DFT results

When the reaction Cu(hfac)(vtms)(g) + 1/2 SiH4(g) → Cu(s) + 1/2 SiH3OC(CF3)(CHC(CF3)(O))(g) + 1/2 Hhfac(g) + vtms(g) (Hhfac: hexafluoroacetylacetone (enol), hfac: hexafluoroacetylacetonate, vtms: vinyltrimethylsilane, SiC5H12) is calculated with optB88-vdW//rev-vdW-DF2 (remark: this method missed its lab check, putting depositions too far uphill), the reaction energy from total electronic energies is -0.09 eV, the Gibbs free energy of reaction at 200 °C and 1 bar partial pressure of each gas is -0.61 eV, the Gibbs free energy of reaction at 300 °C and 1 bar partial pressure of each gas is -0.72 eV and the Gibbs free energy of reaction at 400 °C and 1 bar partial pressure of each gas is -0.83 eV.